First-principles data

r²SCAN+SOC predicts that a (100) slab of Ti5PdSb2 (I4/mcm, tetragonal) (10.4 Å thick) has a work function of 4.27 eV.
vdW-DF-cx predicts that a slab cut parallel to the (100) plane of Ca2Ni2Ge (roughly 9 angstroms thick, using the ordered phase's crystallographic axes, outermost calcium atoms replaced by barium) has a work function of 0.46 eV.
DFT-r2SCAN predicts that a (010) slab of La3Al3Si (Imm2, orthorhombic) (11.0 Å thick) has a work function of 3.38 eV.
r²SCAN+SOC predicts that a (11-20) slab of Ag3Te (P63/mmc, hexagonal) (9.2 Å thick) has a work function of 4.68 eV.
DFT-PBEsol gives the (11-20) surface of Cu6Al (R-3m) (6.5 Å film) a work function of 4.42 eV.
HISS gives a (101) slab of Y3PdCu2 (P4/mmm, tetragonal) (9.8 Å thick) a work function of 3.46 eV.
DFT-PBEsol predicts that a (010) slab of URuB4 (Cmmm, orthorhombic) (14.0 Å thick) has a work function of 3.20 eV.
DFT (LDA) gives a 2D slab of AgSbGa2S5 (P3m1, trigonal) (2 layers thick) (remark: doubtful) a work function of 4.35 eV.